| Compound | Space group | Theory | Remark | ΔE_mix vs. C2/m BaTa₂S₆ and C2/m BaTa₂Se₆ [meV/atom] |
|---|---|---|---|---|
| monoclinic BaTa₂Se₃S₃ | Cm, No. 8 | rSCAN | doubtful: it includes the strain energy of another functional's geometry | -11.86 |